Computed values

| Formula | Symmetry | System | Functional | Remark | Result |
|---|---|---|---|---|---|
| a-InGaZnO (In:Ga:Zn = 5:1:6) | - | O atom (of a hydroxyl; neighbours Zn at 2.01 Å (which has 4 O), Zn at 2.08 Å (4 O), Zn at 2.14 Å (5 O); H at 0.974 Å; 0.97 Å from the defect) at interstitial H (charge +1; as a hydroxyl; nearest metals Zn at 2.5 Å, Zn at 2.5 Å, Zn at 2.5 Å, Zn at 2.6 Å and Zn at 2.8 Å), convolved with a 1 eV broadening function, energies calibrated on the observed peak of ZnO | LAK with a full core hole on r²SCAN geometries | such values missed their lab check; a learned potential made the glass; includes a lasting rearrangement of the glass | onset of the O K-edge absorption (where the cross-section reaches 0.25 Mb) 533.83 eV; centroid of the O K-edge absorption (over 528 to 548 eV) 539.00 eV; peak energy of the O K-edge absorption (the only peak) 537.0 eV |
| a-InGaO (In:Ga = 1:1) | - | O atom (bonded to 3 In and 1 Ga; 3.38 Å from the defect) at interstitial H (charge -1; as H on metal; nearest metals In at 1.8 Å, In at 2.0 Å, Ga at 3.1 Å, Ga at 3.5 Å and Ga at 3.7 Å) | r²SCAN | not checked against measurements; a learned potential made the glass; usually not the lowest form at this charge; without the cell's charged background, about 0.2 eV higher per unit of positive charge; with the core hole its sign may differ | initial-state O 1s binding-energy shift (relative to its element's mean in the defect-free film) 0.45 eV; initial-state O 1s binding-energy shift (relative to the same atom without the defect) 0.03 eV |
| Sn substituting for Al at the Σ3 (111)[1-10] symmetric tilt grain boundary in CsCl-type NiAl | - | 1.76 solute atoms per nm² | PBEsol + Landauer transport | the same calculation in r2SCAN missed its lab check on pure metals' clean boundaries; may not be converged | specific resistance added to the clean boundary's 0.006 fΩ m²; specific resistance 0.685 fΩ m²; mean electron reflection probability 42.6 %; Landauer conductance per area 0.6220 ×10¹⁵ S/m² |
| reaction Al(C2H5)(acac)* → Al(C2H5)* + acac* on Al/Cu-terminated η2-CuAl(001) (axes b < c < a) | - | acac: acetylacetonate | harmonic transition-state theory on rev-vdW-DF2 | this method missed its lab check on barriers | log10 of the forward rate constant in s⁻¹ (200 °C) -3.8; log10 of the forward rate constant in s⁻¹ (300 °C) -0.5; log10 of the forward rate constant in s⁻¹ (400 °C) 1.9; log10 of the backward rate constant in s⁻¹ (300 °C, per site at unit coverages) 7.5 |
| zirconium(III) nitride (ZrN) | Fm-3m | V_N–Ar complex, 6 Zr and 12 N around Ar, counting the energy to form the vacancy, Ar dissolved from its own gas, removed N placed in a pure N reservoir | PBEsol on rescaled r²SCAN geometries | not checked against measurements | solution energy (without zero-point energy) 11.07 eV; solution energy (with zero-point energy from r2SCAN) 11.11 eV |
| alpha-quartz germanium(IV) oxide | P3121 | (F_O–F_O) defect complex, charge -1, spin 1/2, about C1 symmetry, nucleus: F with 1 Ge at 1.73 Å, part of the defect, 2.58 Å from the atom with the most spin | HSE06 | this charge is never the stable one; in a test radical the isotropic part was over 25% off the all-electron value | principal ¹⁹F hyperfine value (smallest in size) 320 MHz; principal ¹⁹F hyperfine value (middle in size) 321 MHz; principal ¹⁹F hyperfine value (largest in size) 412 MHz; core-polarization part of the isotropic ¹⁹F hyperfine coupling -13.3 MHz |
| bare monoclinic HfO2(001) | - | surface Hf atom (bonded to 6 O, and to Cl of the adsorbate; 1.2 Å below the adsorbate-free surface's top heavy atom) beside intact adsorbed TaCl5, coverage 0.95 per nm² | PBEsol ΔSCF on r²SCAN+rVV10 geometries | its lab check passed, but had no case like this; the surface is metastable, as it has a lower form; at best metastable, as a reacted form is lower; less sure for a transition metal in a compound | core-level Hf 4f7/2 binding-energy shift (relative to the substrate's own line) 0.28 eV |
| chlorinated α-Al2O3(0001), with 5.1 terminal Cl and 5.1 bridging OH per nm² | - | recoil ejection of Cl from the surface, single trajectory, topmost Cl bonded to 1 surface Al atom and given 6.463 eV of kinetic energy along the outward normal, 1.37 nm² supercell, T = 0 K | r²SCAN molecular dynamics | - | force pulling the Cl back (at 8.8 fs) 3.21 eV/Å; force pulling the Cl back (at 19.3 fs) 2.92 eV/Å; force pulling the Cl back (at 31.3 fs) 2.33 eV/Å; force pulling the Cl back (at 47.8 fs) 1.35 eV/Å; force pulling the Cl back (at 67.3 fs) 0.70 eV/Å |
| gaseous Zn(NCO)2 | - | name: bis(isocyanato)zinc | G0W0@ωB97X-D3(BJ)//ωB97X-D3(BJ) | not checked against measurements | binding energy of occupied level 2 (counted from the highest, with levels of like energy grouped) 11.6 eV; binding energy of occupied level 3 (counted from the highest, with levels of like energy grouped) 15.8 eV; binding energy of occupied level 4 (counted from the highest, with levels of like energy grouped) 15.8 eV; binding energy of occupied level 5 (counted from the highest, with levels of like energy grouped) 15.9 eV; binding energy of occupied level 6 (counted from the highest, with levels of like energy grouped) 15.9 eV; binding energy of occupied level 7 (counted from the highest, with levels of like energy grouped) 16.5 eV |
| an adatom of K on free-standing monolayer GaSe | - | - | rev-vdW-DF2 | depends on the cell's size; its spin or shape changed in this method; not checked against measurements | formation energy when neutral (from bcc K) -0.69 eV |
| a-InGaZnO (In:Ga:Zn = 3:1:1) | - | O atom (bonded to 3 In and 1 Ga at 2.08 to 2.28 Å), defect-free, melt-quenched sample 5 | r²SCAN with semicore states | such values missed their lab check; a learned potential made the glass | quadrupole coupling C_Q of ¹⁷O 2.00 MHz |
| reaction of AlH2(C2H5) with H2 to form AlH3 and C2H6 in the gas phase | - | - | ωB97M-V//ωB97X-D3(BJ) | - | Eckart tunneling factor at the highest transition state (100 °C) 4.9; Eckart tunneling factor at the highest transition state (200 °C) 2.4; Eckart tunneling factor at the highest transition state (300 °C) 1.8; Eckart tunneling factor at the highest transition state (400 °C) 1.5 |